DFT results

lithium calcium tantalum oxide (Li2CaTa2O7) (I4/mmm); LAK; hole mass (harmonic mean over directions): 1.635 m_e
scandium indium aluminum nitride (Sc2InAlN4) (C2/m); AM05; computed smallest direct gap: 1.802 eV
TiSi5C6 (P3m1); GW (G₀W₀@PBE); computed band gap: 1.93 eV
cubic perovskite MgCsF3; DFT (LDA); lowest optical phonon at the zone centre (negative if imaginary): 163.0 cm⁻¹; mean electronic relative permittivity: 2.546; long-wavelength refractive index (mean over directions): 1.595; birefringence (extraordinary less ordinary index): 0.000
barium copper telluride (Ba2CuTe3) (P-6); SevenNet-0 (machine-learned potential); volume: 48.0 Å³ per atom
CdMgSSe (P3m1); DFT-PBE; hole mass (harmonic mean over directions): 0.380 m_e
lanthanum yttrium oxide (La3YO6) (P3m1), +0.5% biaxial strain in the (0001) plane; DFT-PBE (remark: doubtful); hole mass (harmonic mean over directions): 3.437 m_e
SbTe2I (Pmma); WC; volume: 35.1 Å³ per atom